[rev-vdW-DF2] SiHCl3 on Si-terminated C54-TiSi2(111) (remark: an adsorbed state has a lower form, perhaps behind a barrier; a pose with a barely broken bond is lower; some starts fell apart, so it may be short-lived): zero-point energy change on adsorption = 0.02 eV, net Bader charge on the adsorbate = -0.05 e, work function change on adsorption (one adsorbate per 1.36 nm²) = -0.27 eV, highest harmonic wavenumber of the adsorbate = 2233 cm-1
[rev-vdW-DF2] Ta(CH3)3Cl2 adsorbate on TaSi2(10-12), Si-terminated: zero-point energy change on adsorption = 0.11 eV, net Bader charge on the adsorbate = -1.04 e, work function change on adsorption (one adsorbate per 1.53 nm²) = -0.15 eV, highest harmonic wavenumber of the adsorbate = 3038 cm-1
[rev-vdW-DF2] CH2CO* on Mo(321): zero-point energy change on adsorption = 0.02 eV, net Bader charge on the adsorbate = -1.36 e, work function change on adsorption (one adsorbate per 1.11 nm²) = 0.12 eV, highest harmonic wavenumber of the adsorbate = 2666 cm-1
[rev-vdW-DF2] HF(ads) on PtSi(011) (b < a < c setting) with outermost Si layer: zero-point energy change on adsorption = 0.03 eV, net Bader charge on the adsorbate = -0.08 e, work function change on adsorption (one adsorbate per 1.58 nm²) = 0.31 eV, highest harmonic wavenumber of the adsorbate = 3560 cm-1